Calculated properties

r2SCAN shifted to the HSE06 gap gives ZnFrF3 [Pm-3m] a long-wavelength refractive index of 1.66, an electronic part of the relative permittivity (εel) of 2.74, a real part of the complex refractive index at 589 nm of 1.67, a constringence of 69, a direct absorption onset at α = 1 μm⁻¹ of 5.72 eV and a computed absorption onset energy minus bandgap of 0.22 eV.